{"formula": "an O vacancy with added Cl near the interface of amorphous La2O3 on amorphous SiO2", "case": "0.5 Å into the amorphous La2O3 from interface 1", "xc": "HSE", "remark": "one site in one model; a metastable level; includes a wider rearrangement of the stack; its depth differs with its charge; this method missed its lab check", "(+1/0) charge transition level above the VBM of amorphous La2O3 [eV]": 3.41, "(0/-1) charge transition level above the VBM of amorphous La2O3 [eV]": 2.88}